DFT results

SrAgP [P63/mmc] by r2SCAN => field gradient Vzz (P) -3.54 ×10²¹ V/m², field gradient's asymmetry (P) 0.00
Tl2LaCeSe4 [P2/m] by r2SCAN+rVV10 => field gradient Vzz (La) 3.72 ×10²¹ V/m², field gradient's asymmetry (La) 0.11, quadrupole coupling size (La) 18.5 MHz, highest NQR line (La) 3.97 MHz
CsTeS2 [P2/c] by r2SCAN+rVV10 => field gradient Vzz (Cs) 5.58 ×10²¹ V/m², field gradient's asymmetry (Cs) 0.33, quadrupole coupling size (Cs) 0.463 MHz, highest NQR line (Cs) 0.098 MHz, field gradient Vzz (Te) -40.3 ×10²¹ V/m², field gradient's asymmetry (Te) 0.94
Rb2MnGeBr6 [Fm-3m] by r2SCAN+U+rVV10 => field gradient Vzz (Br) 24.8 ×10²¹ V/m², field gradient's asymmetry (Br) 0.00, quadrupole coupling size (Br) 185 MHz, highest NQR line (Br) 92.7 MHz
La6SiBi2Te3 [C2/m] by r2SCAN+rVV10 => field gradient Vzz (Si) 0.41 ×10²¹ V/m², field gradient's asymmetry (Si) 0.19, field gradient Vzz (Bi) 4.25 ×10²¹ V/m², field gradient's asymmetry (Bi) 0.16, quadrupole coupling size (Bi) 43.4 MHz, highest NQR line (Bi) 7.21 MHz
Cs6PoO6 [R-3] by r2SCAN => field gradient Vzz (Cs) -20.3 ×10²¹ V/m², field gradient's asymmetry (Cs) 0.53, quadrupole coupling size (Cs) 1.68 MHz, highest NQR line (Cs) 0.350 MHz, field gradient Vzz (Po) 0.40 ×10²¹ V/m², field gradient's asymmetry (Po) 0.00
RbV2(PO4)3 [C2] by r2SCAN+U => field gradient Vzz (Rb) -8.24 ×10²¹ V/m², field gradient's asymmetry (Rb) 0.06, quadrupole coupling size (Rb) 26.6 MHz, highest NQR line (Rb) 13.3 MHz
TaMoS4 [Cm] by r2SCAN+rVV10 => field gradient Vzz (Ta) -16.9 ×10²¹ V/m², field gradient's asymmetry (Ta) 0.02, quadrupole coupling size (Ta) 1298 MHz, highest NQR line (Ta) 278 MHz, field gradient Vzz (Mo) -6.52 ×10²¹ V/m², field gradient's asymmetry (Mo) 0.08
Y3Zn3Ge [Imm2] by r2SCAN => field gradient Vzz (Ge) -4.43 ×10²¹ V/m², field gradient's asymmetry (Ge) 0.25, quadrupole coupling size (Ge) 21.0 MHz, highest NQR line (Ge) 3.48 MHz
SrAl2Ge2 [I4/mmm] by r2SCAN => field gradient Vzz (Sr) 0.20 ×10²¹ V/m², field gradient's asymmetry (Sr) 0.00, quadrupole coupling size (Sr) 1.50 MHz, highest NQR line (Sr) 0.250 MHz, field gradient Vzz (Al) 0.27 ×10²¹ V/m², field gradient's asymmetry (Al) 0.00
Ca8SnBi5 [I-4] by r2SCAN+rVV10 => field gradient Vzz (Sn) 3.82 ×10²¹ V/m², field gradient's asymmetry (Sn) 0.00
U2Cu2As3O [P4/nmm] by r2SCAN => field gradient Vzz (Cu) -1.34 ×10²¹ V/m², field gradient's asymmetry (Cu) 0.40, quadrupole coupling size (Cu) 7.12 MHz, highest NQR line (Cu) 3.66 MHz, field gradient Vzz (O) 0.60 ×10²¹ V/m², field gradient's asymmetry (O) 0.00